crystal	space group	method	enthalpy of formation [eV atom⁻¹]
Na2AgAl4Si2	I4/mmm	r2SCAN	-0.10
K2TlW2Mo2O12	P-4m2	r2SCAN	-2.13
CaLa5	C2/m	r2SCAN	0.05
Al10As4S9	R3	r2SCAN+rVV10	-1.00